First-principles data

Task: estimate the HSE12 result for As1 Sb5 Y3 Zr3 (Cm, monoclinic).
Answer: electronic density of states near the Fermi level (within about 0.4 eV) 0.393 states/eV per atom and mixing energy relative to YZrSb2 and YZrAs2 in the R-3m structure 9.631 meV per atom

Task: estimate the DFT (PBEsol) result for Mo1 Nb1 Si8 W2 (Cmmm, orthorhombic).
Answer: electronic density of states near the Fermi level (within about 0.4 eV) 0.218 states/eV per atom, modulus of rigidity (Hill average) 174.4 GPa, Hill-averaged Young's modulus 412.2 GPa, polycrystalline Poisson's ratio ν (Hill average) 0.182, polycrystalline longitudinal elastic wave velocity vl 7.508 km/s and transverse wave speed cT in a polycrystalline solid 4.682 km/s

Task: estimate the DFT (PBEsol) result for Au1 Ba4 Cu3 (P-6m2, hexagonal).
Answer: electronic density of states near the Fermi level (within about 0.4 eV) 0.762 states/eV per atom, modulus of rigidity (Hill average) 8.43 GPa, Hill-averaged Young's modulus 22.05 GPa, highest zone-center phonon frequency of the computed cell 166.0 cm^-1, mixing energy relative to BaCu and BaAu in the P63/mmc structure -15.96 meV per atom and polycrystalline Poisson's ratio ν (Hill average) 0.308

Q: What does DFT (PBEsol) give for A15 Zr3Au (Pm-3n)?
A: The electronic density of states near the Fermi level (within about 0.4 eV) is 1.017 states/eV per atom and the highest zone-center phonon frequency of the computed cell is 239.8 cm^-1.

Q: What does MGGAC give for B5 In2 Sb7 (R3m, rhombohedral)?
A: The electronic density of states near the Fermi level (within about 0.4 eV) is 0.194 states/eV per atom.

Task: estimate the DFT (r2SCAN) result for Ag1 Au5 Pt2 (I4/mmm, tetragonal).
Answer: electronic density of states near the Fermi level (within about 0.4 eV) 0.390 states/eV per atom, highest zone-center phonon frequency of the computed cell 169.5 cm^-1 and mixing energy relative to PtAg3 and PtAu3 in the Pm-3m structure -22.19 meV per atom

Task: estimate the AM05 result for C2 Cr1 N4 Nb4 V1 (Cm, monoclinic) ((100)-plane biaxial strain: +3%).
Answer: electronic density of states near the Fermi level (within about 0.4 eV) 0.429 states/eV per atom

Q: What does DFT (PBEsol) give for Zr2Ti4CuAgN2 (I4/mmm)?
A: The electronic density of states near the Fermi level (within about 0.4 eV) is 0.782 states/eV per atom, the modulus of rigidity (Hill average) is 90.35 GPa, the Hill-averaged Young's modulus is 230.8 GPa, the highest zone-center phonon frequency of the computed cell is 661.3 cm^-1, the polycrystalline Poisson's ratio ν (Hill average) is 0.277 and the polycrystalline longitudinal elastic wave velocity vl is 6.723 km/s.